We ran r2SCAN on interstitial H in a stack of monoclinic ZrO2(010) between TiN(001) electrodes with 5.5 more O per nm² (3.3 Å inside the electrode from interface 1, 9.2×10¹³ per cm²) (remark: one site in one model; only metastable here; only its sign was checked against measurements) and found that its change in the barrier to electrons at the gate electrode (positive when the effective work function goes up) is 0.01 eV.

We ran PBEsol on Al on Ti's site in a stack of amorphous HfO2 between TiN(111) electrodes with 5.2 more O per nm² (in the electrode's outer plane at interface 1, at a site bonded to 3 N + 3 O, 8.6×10¹³ per cm²) (remark: one site in one model; the oxide holds a little charge at the Fermi level; only its sign was checked against measurements) and found that its change in the barrier to electrons at the gate electrode (positive when the effective work function goes up) is -0.02 eV.

We ran r2SCAN on an O vacancy in a stack of amorphous HfO2 between TaN(001) electrodes with 4.8 more O per nm² (2.0 Å from the electrode's outer plane at interface 1, at a site bonded to 2 Hf + 1 Ta, 8.0×10¹³ per cm²) (remark: one site in one model; includes another atom's leaving its site; only metastable here; only its sign was checked against measurements) and found that its change in the barrier to electrons at the gate electrode (positive when the effective work function goes up) is -0.03 eV.

We ran PBEsol on interstitial N in a stack of orthorhombic Hf0.5Zr0.5O2 between TiN(111) electrodes with 5.6 more O per nm² (1.5 Å from the electrode's outer plane at interface 1, 6.3×10¹³ per cm²) (remark: one site in one model; the defect moves or rebonds away from this site; the oxide holds a little charge at the Fermi level; only its sign was checked against measurements) and found that its change in the barrier to electrons at the gate electrode (positive when the effective work function goes up) is 0.08 eV.

When Cl at O's lattice site in an m-HfO2(001) stack between Ti3AlC(001) electrodes (distance to the outermost electrode plane 2.2 Å, interface 1, neighbours: 2 Hf, 1 Ti, sheet density 7.5×10¹³ cm⁻²) is calculated with HSE06 (remark: one site in one model; the defect moves or rebonds away from this site; another form of the defect shifts it differently; run without spin; only its sign was checked against measurements), the change in the barrier to electrons at the gate electrode (positive when the effective work function goes up) is -0.01 eV.

We ran PBEsol on O_i in an W(110)/a-HfO2/W(110) stack (interface #1, 1.2 Å from the electrode's outermost atomic layer, 8.8×10¹³/cm²) (remark: one site in one model; includes a wider rearrangement of the stack; only its sign was checked against measurements) and found that its change in the barrier to electrons at the gate electrode (positive when the effective work function goes up) is 0.03 eV.

We ran r2SCAN on B_i in an Mo(110)/a-Al2O3/Mo(110) stack (interface #1, 1.6 Å from the electrode's outermost atomic layer, 8.9×10¹³/cm²) (remark: one site in one model; includes a wider rearrangement of the stack; another form of the defect shifts it differently; only its sign was checked against measurements) and found that its change in the barrier to electrons at the gate electrode (positive when the effective work function goes up) is -0.16 eV.

When Cl replacing O in the TaN(001) / a-Al2O3 / TaN(001) stack with 4.8 O atoms per nm² in excess (distance to the outermost electrode plane 2.0 Å, interface 1, neighbours: 2 Al, 1 Ta, sheet density 8.0×10¹³ cm⁻²) is calculated with PBEsol (remark: one site in one model; only its sign was checked against measurements), the change in the barrier to electrons at the gate electrode (positive when the effective work function goes up) is -0.14 eV.

When Pt(111)/m-HfO2(010)/Pt(111) stack with an interstitial N (interface #1, 1.2 Å from the electrode's outermost atomic layer, 9.4×10¹³/cm²) is calculated with PBEsol (remark: one site in one model; only its sign was checked against measurements), the change in the barrier to electrons at the gate electrode (positive when the effective work function goes up) is 0.02 eV.

When an O vacancy in a stack of orthorhombic Hf0.5Zr0.5O2 between W(001) electrodes (distance to the outermost electrode plane 1.9 Å, interface 2, neighbours: 1 W, 2 Zr, sheet density 7.5×10¹³ cm⁻²) is calculated with PBEsol (remark: one site in one model; the oxide holds a little charge at the Fermi level; only its sign was checked against measurements), the change in the barrier to electrons at the gate electrode (positive when the effective work function goes up) is -0.08 eV.

When interstitial Cl in an amorphous SiO2 stack with Mo(110) electrodes on both sides and 1.8 extra O per nm² (interface #1, 1.9 Å from the electrode's outermost atomic layer, 8.9×10¹³/cm²) is calculated with PBEsol (remark: one site in one model; only its sign was checked against measurements), the change in the barrier to electrons at the gate electrode (positive when the effective work function goes up) is 0.01 eV.